First-principles data

amorphous InGaZnO_x (In/Ga/Zn molar ratio 3/1/1), In atom (neighbours O at 2.08, 2.08, 2.13, 2.20 and 2.22 Å; nearest metal Ga at 3.18 Å; 4.36 Å from the defect) at an O vacancy (charge +1; the missing O was bonded to 3 In and 1 Ga; nearest metals Ga at 1.7 Å, In at 2.2 Å, In at 2.5 Å, In at 2.9 Å and In at 3.4 Å); LAK on r2SCAN geometries (remark: not checked against measurements; a learned potential made the glass; the isotropic part lacks core polarization; this form is never the stable one in HSE06); ¹¹⁵In isotropic hyperfine coupling constant 36.9 MHz; ¹¹⁵In hyperfine coupling tensor principal component (smallest in magnitude) 36.4 MHz; second-strongest principal hyperfine coupling to the indium-115 nucleus 36.9 MHz; principal ¹¹⁵In hyperfine coupling constant of greatest magnitude 37.5 MHz